Computed values

Si₃GeSn₂ [#44], Siᵢ (q = 0) defect, 30-atom supercell
functional: PBEsol
electronic DOS in a window of about ±0.4 eV centered on the Fermi energy: 0.169 states/eV per atom

zinc thiogallate [#121]
functional: r2SCAN
unit-cell parameter a: 5.190 angstrom
c-axis lattice parameter: 10.78 angstrom
calculated density: 3.809 g cm⁻³
average nearest-neighbour interatomic distance: 2.298 angstrom
shortest nearest-neighbor distance: 2.293 angstrom
observed: a = 5.297 Å (tetragonal, powder, XRD); ZnGa2S4 (defect chalcopyrite (uncertain)): density = 3.8 g/cm³

Zn₃WN₄ [#31]
functional: rev-vdW-DF2
hole effective mass (harmonic mean over directions): 1.408 mₑ

cobalt disilicide, (110) film, thickness of about 11 Å, with substitution of the outermost Si by Cu
functional: PBEsol
theoretical bandgap: 0.00 eV

InGaN₂(010) slab [#26], thickness t = 17.7 Å
functional: PBE
E_vac − E_VBM: 5.10 eV

InGa₃Se₄ [#156]
functional: HSE06@PBE
theoretical widest band gap in the vicinity of the Fermi level: 1.234 eV
theoretical HOMO-LUMO energy gap ΔEHL: 1.234 eV

bismuth antimonide [#160]
functional: PET-OMAD-S (machine-learned potential)
atomic volume: 32.3 Å³ per atom

NaLiNb2O6 [R3], Mg substituting for Na, 1 in 4
functional: PBEsol
remark: doubtful
net spin magnetisation per cell: 0.316 μB
max. atomic spin moment ms: 0.066 μB

magnesium orthosilicate [#227], V_O (q = 0) defect, 28-atom supercell
functional: PBEsol
maximum change in position of a host atom: 0.092 angstrom

CuGaSSe [#24], Ga_S (q = 0) defect, 32-atom simulation cell, with respect to the elemental phases
functional: PBE
remark: doubtful: it includes the strain energy of another functional's geometry
formation energy E_f: 2.51 eV

Hg₄SeTeS₂ [#25]
functional: PET-OMat-S (machine-learned potential)
Hill shear modulus: 11.44 GPa
Young's modulus (Voigt–Reuss–Hill average): 31.48 GPa
maximum phonon frequency at Γ (simulation cell): 236.7 cm-1
energy of mixing ΔE_mix (reference states: Hg₄SeTe₃ and Hg₄SeS₃, both in space group Pmm2): 12.23 meV per atom
Poisson's ratio νH in the Hill approximation: 0.375
vL (polycrystal): 2.791 km/s

platinum diarsenide [#205]
functional: PBEsol
Hill shear modulus: 91.73 GPa
Young's modulus (Voigt–Reuss–Hill average): 229.9 GPa
elastic constant C11: 325.0 GPa
elastic constant C12: 70.47 GPa
elastic constant C44: 73.52 GPa
Poisson's ratio νH in the Hill approximation: 0.253

nickel(II) sulfide, (001) film, thickness of about 14 Å, with substitution of the outermost S by Te
functional: PBEsol
electronic DOS in a window of about ±0.2 eV centered on the Fermi energy: 0.703 states/eV per atom

ZrTa2Ga9 [C2/m], (100) surface, 13.8 Å film
functional: PBEsol
electronic DOS in a window of about ±0.2 eV centered on the Fermi energy: 0.395 states/eV per atom

SnGe4STe4 [Cm], neutral Ge vacancy (next to 3 Te), 30-atom cell, from the pure elements
functional: PBE
formation energy E_f: 0.41 eV

ScGa₂Al₃N₆ [#12]
functional: PBE
average distance d_avg from Ga to the 6 nearest atoms: 2.144 angstrom

Ge₂SiC [#115], Ge_Si (q = 0) defect, 32-atom simulation cell, with respect to the elemental phases
functional: AM05
remark: doubtful: it includes the strain energy of another functional's geometry
formation energy E_f: 0.11 eV

Ni₂AgSn [#225], Cu_Ni defect, substitution level 1/16
functional: optB88-vdW
remark: doubtful: it includes the strain energy of another functional's geometry
substitutional energy: 0.18 eV

HfZrSnSe₆ [#149], sheet, 2 monolayers
functional: PBE+D3(BJ)
average nearest-neighbour interatomic distance: 2.685 angstrom
out-of-plane distance between the outermost atoms: 9.338 angstrom
avg. interlayer spacing: 6.135 angstrom

Li₂PdGa(110) slab [#216], thickness t = 12.8 Å
functional: WC
remark: doubtful: it includes the strain energy of another functional's geometry
surface energy σ: 1.04 J/m²

SnSiO₄(010) slab [#65], thickness t = 9.8 Å
functional: r2SCAN
surface energy σ: 1.52 J/m²

Tl4V2O7 [P-3m1], (10-10) surface, 10.5 Å film
functional: r2SCAN
E_vac − E_VBM: 5.94 eV

BaZrO2 [R3m], (11-20) surface, 5.6 Å film
functional: PBE
electron affinity: 2.04 eV

vanadium disulfide [#164], sheet, 1-layer
functional: PBE
electronic DOS in a window of about ±0.2 eV centered on the Fermi energy: 0.778 states/eV per atom